Simulation summary

AlScSe3 in #160; r2SCAN+rVV10; theoretical least direct gap: 1.86 eV